Q: What does r2SCAN on HSE06 geometries give for a silicon dopant on a zinc site complexed with a zinc-site vacancy in zinc oxide (charge +1, spin 1/2, about C1 symmetry, nucleus: Zn with 4 O at 1.94 to 2.00 Å, 2.0 Å from the atom with the most spin, the lower in isotropic coupling's size of 2 such) (remark: the isotropic part lacks core polarization)?
A: The ⁶⁷Zn isotropic hyperfine interaction A_iso is -18.0 MHz and the axial component (A∥ − A_iso)/2 of the ⁶⁷Zn hyperfine tensor is -1.88 MHz.